Computed values

orthorhombic TiTaSi2 [Immm], (100) surface, 7.1 Å film by PET-OMat-S (machine-learned potential) → surface energy per unit area 1.82 J m⁻²
tetragonal strontium titanate [I4/mcm], (100) surface, 5.5 Å film by MACE-MPA-0 (machine-learned potential) → surface energy per unit area 0.79 J m⁻²